Computed values

Al3C3Nd (P63/mmc), (10-10)-oriented surface by r2SCAN meta-GGA -> surface formation energy 1.6 J m⁻²